compound, space group, functional, distance to the next valence band [eV]
Zn(HSeO3)2·4H2O, C2/c, r2SCAN+rVV10, 0.00
Li2Ti6O13, C2/m, DFT (r2SCAN), 0.00
BaSeO3, Pnma, DFT (r2SCAN), 0.00
In(SeO4)F, C2/m, DFT (r2SCAN), 0.01